{"formula": "interstitial O at the coincidence interface of IrAl(110) with O-terminated α-quartz SiO2(0001)", "case": "most stable interstitial site, one solute atom per 1.27 nm², matched at 10:6 surface cells, rotated by 0°, SiO2 strained by 1.4% and -0.6%", "xc": "r²SCAN", "remark": "not checked against measurements; an idealized interface, with no sites tried inside the SiO2; the partner has distorted; may depend strongly on the coverage; the host has moments that may be an artifact", "segregation energy from the IrAl lattice interior, interstitial reference site (negative = stable segregation) [eV]": -4.02}